Calculated properties

DFT-r2SCAN gives Ag₄RuO₅ (P-1, No. 2) a volume of 14 Å³/atom. DFT-r2SCAN gives FeCoSi (P-62m, No. 189) a volume of 11 Å³/atom.